{"compound": "OH-terminated amorphous HfO₂ (6.7 OH nm⁻²)", "system": "reaction [C6H4N3]* + Hf(NMe2)4 → NMe2* + [C6H4N3]Hf(NMe2)3* (Hf(NMe2)4 = tetrakis(dimethylamido)hafnium) at a full inhibitor layer of benzotriazole (bound by benzotriazole + OH* → C6H4N3* + H2O; 4.2 per nm²), in-plane cell area 1.19 nm²", "method": "HSE06-D3(BJ)//r2SCAN+rVV10", "remark": "not checked against measurements; from a constrained structure, not a true saddle; one patch of a glass that a learned potential made", "ETS relative to the separated reactants [eV]": 1.67, "reaction barrier from the adsorbed state [eV]": 2.52}
{"compound": "bare W(110)", "system": "H2O adsorbed on a full inhibitor layer of 1,3-dimethylimidazol-2-ylidene (bound by IMe → C5H7N2* + ½ H2; 3.4 per nm²), 1.48 nm² cell", "method": "optB88-vdW//r2SCAN+rVV10", "remark": "r2SCAN+rVV10 missed its lab check on layers' densities and losses", "ΔE_ads for the molecularly adsorbed state (negative = stable) [eV]": -0.38}
{"compound": "amorphous SiO2 with 4.1 OH per nm²", "system": "trihydrido(trimethylamine)aluminium adsorbed on a full inhibitor layer of (dimethylamino)trimethylsilane (bound by SiMe3(NMe2) + H* → SiC3H9* + C2H7N; 2.8 per nm²), less one molecule per cell,, 1.45 nm² cell", "method": "transition-state theory on ωB97M-V//r2SCAN+rVV10", "remark": "not checked against measurements; one patch of a glass that a learned potential made; the slab has a lower form; with estimated vibrations", "Arrhenius Ea for molecular desorption at 250 °C [eV]": 0.56, "base-10 logarithm of the rate constant for desorption of the intact molecule in s⁻¹ at 150 °C": 9.7, "base-10 logarithm of the rate constant for desorption of the intact molecule in s⁻¹ at 250 °C": 11.0, "base-10 logarithm of the rate constant for desorption of the intact molecule in s⁻¹ at 350 °C": 11.8}
{"compound": "bare TiN(100) surface", "system": "reaction LaCp3 → La(C5H5)2* + C5H5* (LaCp3 = tris(cyclopentadienyl)lanthanum) at a full inhibitor layer of aniline (bound by aniline → C6H6N* + ½ H2; 4.5 per nm²), less one molecule per cell,, in-plane cell area 1.78 nm²", "method": "r2SCAN+rVV10", "remark": "not checked against measurements; from a constrained structure, not a true saddle; its electronic state is in doubt; the inhibitors move aside, over an unknown barrier", "ETS relative to the separated reactants [eV]": 4.25, "reaction barrier from the adsorbed state [eV]": 5.21, "change in transition-state energy on inhibition, inhibited minus uninhibited, most favourable site on each surface [eV]": 5.02}